First-principles data

Compound; Space group; System; Functional; Remark; Result
wurtzite Zn0.67Mg0.33O with Be on 4.17% of the cation sites; -; stress-free, one quasi-random Zn30Mg16Be2O48 cell, lowest unconstrained path found for polarization reversal in 48 formula units; HSE06 on r2SCAN+rVV10 geometries; not checked against measurements; transition-state energy for polarization switching, relative to the initial polar state 47.1 meV per formula unit
Ga-site-doped GaP (F-43m) with 7.7×10²⁰ Sn atoms per cm³ (3.12% of that sublattice); -; periodic dopants in charge state q = 0, undoped lattice parameters from r2SCAN, w/o SOC; TASK on r2SCAN geometries; not checked against measurements; "ΔEV on doping (host-core aligned) -0.028 eV; retained spectral weight at the valence band maximum (VBM) 100 %; Sn share of the VB edge 0.7 %; doping-induced conduction band edge shift (aligned at the host cores) -0.109 eV; fraction of spectral weight preserved at the conduction band edge 84 %; proportion of the CBM wavefunction residing on Sn 10 %"
diamond-cubic Ge; Fd-3m; Bi on Ge's site next to S on Ge's site, in its lowest form at each charge; HSE06; -; "defect level E(+1/-1) − Ev, hydrostatic strain with ΔV/V₀ = -1.5% 0.679 eV; defect level E(+1/-1) − Ev, hydrostatic strain with ΔV/V₀ = +1.5% 0.677 eV; ε(+1/-1) − E_VBM at -2% (001) biaxial strain, lowest-energy orientation 0.474 eV; ε(+1/-1) − E_VBM at +2% (001) biaxial strain, lowest-energy orientation 0.440 eV; ε(+1/-1) − E_VBM for the lowest-energy orientation under [110] uniaxial stress at -1% strain 0.594 eV"
FeAl; Pm-3m, cubic; tensile loading in the [111] direction, uniaxial stress state; r²SCAN; "a lower, probably false magnetic state was set aside; run without spin, though a magnetic state lies lower at the highest stress; past the first instability in r2SCAN"; stored elastic energy at 32.5% elongation 548.9 meV per atom
α-Al2O3; R-3c; La on Al's site next to a vacancy of O, net spin 1 μB at charge -1 and 0 μB at charge -2; HISS; "the spin is unsure; this method missed its lab check"; "(2-/-) double acceptor level above the valence band 8.72 eV; (2-/-) double acceptor level below the conduction band 0.73 eV"
amorphous indium gallium oxide with an atomic In:Ga ratio of 1:5; -; "O atom (neighbours Ga at 1.85 Å (which has 4 O), Ga at 1.91 Å (5 O), Ga at 2.10 Å (5 O); 2.45 Å from the defect) at interstitial H (charge -1; as H on metal; nearest metals Ga at 1.5 Å, Ga at 2.6 Å, Ga at 2.7 Å, In at 2.8 Å and Ga at 3.1 Å)"; LAK on r2SCAN geometries; "such values missed their lab check; a learned potential made the glass; usually not the lowest form at this charge; includes a lasting rearrangement of the glass"; "¹⁷O C_Q 5.55 MHz; quadrupolar asymmetry parameter ηQ 0.63"
BF3 adsorbed on fluorinated bixbyite In2O3(111), with 3.4 bridging F per nm²; -; coverage 0.56 per nm², intact; r2SCAN+rVV10; -; "energy cost of deforming the surface to its adsorbed geometry 0.63 eV; adsorbate preparation energy 2.02 eV; interaction energy (E_int) of the distorted fragments, adsorbate and surface -4.53 eV; nonlocal correlation contribution to the adsorption energy (dispersion) -0.25 eV; change in vibrational zero-point energy (ZPE) due to adsorption 0.03 eV; highest harmonic wavenumber of the adsorbate 1194 cm-1"
sulfur outdiffusion at the copper (100) surface; -; 1.7 S/nm², subsurface (2.15–4.3 Å) → surface, most stable sites; BEEF-vdW + harmonic transition-state theory on rescaled rev-vdW-DF2 geometries and vibrations; "not checked against measurements; the saddle leads to a state with a displaced host atom"; "log₁₀ rate constant (s⁻¹) at 200 °C 12.1; log₁₀ rate constant (s⁻¹) at 300 °C 12.2; log₁₀ rate constant (s⁻¹) at 400 °C 12.3"